{"compound": "Ti₂V₂AlN₃", "space_group": "P6₃mc, no. 186", "system": "at 4 GPa", "method": "PET-OMAD-S (machine-learned potential)", "volume [Å³ per atom]": 10}
{"compound": "TiNbRu₂", "space_group": "Pmma, no. 51", "method": "DFT-PBE", "density [g/cm³]": 9.315, "mean distance to the nearest neighbour [Å]": 2.646, "lattice constant a [Å]": 4.423, "lattice constant b [Å]": 3.080, "lattice constant c [Å]": 8.976, "mean distance from the Nb site to its 14 nearest neighbours [Å]": 2.917}
{"compound": "Pb₂SnTiO₆", "space_group": "Pmm2, no. 25", "method": "DFT-r2SCAN", "lowest optical phonon at the zone centre (negative if imaginary) [cm⁻¹]": -34.04}
{"compound": "KH₂PO₃Te", "space_group": "Cm, no. 8", "method": "DFT-PBEsol", "formation energy [eV per atom]": -1.4}
{"compound": "hexagonal-diamond Ge", "system": "sheared by +1.5% between the [11̄00] and [0001] axes", "method": "PBEsol+SOC", "energy relative to the unstrained cell [meV/atom]": 0.596, "shear stress [GPa]": 0.550}
{"compound": "MgBeO₂", "space_group": "P3m1, no. 156", "system": "uniaxial strain ∥ [11̄00]: +1.5%", "method": "DFT (LDA)", "volume [Å³ per atom]": 9}
{"compound": "T′-La₂CuO₄", "space_group": "I4/mmm, no. 139", "system": "sheared by +0.75% between the [100] and [001] axes", "method": "DFT-PBEsol", "energy relative to the unstrained cell [meV/atom]": 0.118, "shear stress [GPa]": 0.360}
{"compound": "Ge₄PbC₃", "space_group": "P3m1, no. 156", "method": "GFN1-xTB (tight binding)", "lowest optical phonon at the zone centre (negative if imaginary) [cm⁻¹]": 46.85}
{"compound": "InCrBr₃", "space_group": "P2₁/c, no. 14", "system": "ε_biax = -1% in the (001) plane", "method": "r²SCAN+rVV10", "largest spin moment on one atom [μB]": 3.784}
{"compound": "BaLaInO₄", "space_group": "I4mm, no. 107", "method": "PBE0@PBE", "computed band gap [eV]": 5.2}
{"compound": "Ti₂CrCN₂", "space_group": "P3̄m1, no. 164", "method": "PW91", "density of states within about 0.2 eV of the Fermi level [states/eV per atom]": 0.300, "spin polarisation near the Fermi level [%]": -13.82, "largest spin moment on one atom [μB]": 2.296}
{"compound": "Sr₂InTaO₆", "space_group": "C2/m, no. 12", "method": "MACE-MPA-0 (machine-learned potential)", "formation energy [eV per atom]": -2.8}